Calculated properties

| formula | symmetry | functional | result |
|---|---|---|---|
| MnTiN | P4/mmm | PBEsol | calculated density 6.54 g/cm3; signed distance to the hull of all other phases (positive above) 65 meV/atom; density of states at the Fermi level 0.52 per eV per atom |
| LiFeAlH6 | R3 | r²SCAN | calculated density 2.32 g/cm3; signed distance to the hull of all other phases (positive above) -48 meV/atom; E_coh 2.89 eV per atom |